At the rev-vdW-DF2 level, Ta(C₂H₄)Cl₄* → TaCl₄* + C₂H₄* on Al-terminated Al₃Ta(110) (remark: this method missed its lab check) shows an activation barrier from the adsorbed reactant of 0.72 eV.
At the LAK on r2SCAN geometries level, an O atom (bonded to 1 In, 1 Ga and 1 Zn; 3.48 Å from the defect) at an O vacancy (charge 0; the missing O was bonded to 2 Ga and 2 Zn; nearest metals Ga at 1.5 Å, Ga at 1.6 Å, Zn at 2.5 Å, Zn at 3.3 Å and Zn at 3.6 Å) in low-density amorphous InGaZnO₄ (5.24 g/cm³) (remark: such values missed their lab check; a learned potential made the glass) shows a quadrupole coupling C_Q of ¹⁷O of 4.51 MHz.